Simulation summary

amorphous InGaZnO$_{4}$ quenched at 3 K/ps, O atom (bonded to 1 In and 2 Ga; 2.30 Å from the defect) at interstitial H (charge -1; as H on metal; nearest metals Ga at 1.7 Å, Zn at 1.9 Å, Ga at 2.4 Å, Ga at 2.6 Å and Ga at 3.2 Å) | r2SCAN (remark: not checked against measurements; a learned potential made the glass; usually not the lowest form at this charge; without the cell's charged background, about 0.2 eV higher per unit of positive charge; with the core hole its sign may differ) | initial-state O 1s core-level binding energy shift relative to the O average in the defect-free film 0.02 eV | initial-state oxygen 1s core-electron binding energy minus that of the same atom without the defect -0.59 eV